crystal & space group & system & functional & result \\
\hline
Hf3Sb & Pm-3m & - & rev-vdW-DF2 & lowest q = 0 optical phonon frequency ν_opt (minus sign if imaginary) 123.4 cm^-1 \\
Li2MgHgF6 & R3 & +2% strain applied along the [0001] axis & HSE06 hybrid DFT & calculated lowest direct bandgap 5.106 eV \\